{"formula": "CrTi2S6", "sg": "C2/m", "case": "(10-1) surface, ending in S over S, Cr and S and, on the other side, ending in S over S, Ti and S", "xc": "r2SCAN+rVV10", "average surface formation energy [J m-2]": 0.40, "mean direction-averaged surface stress (tensile positive) [N/m]": 0.2}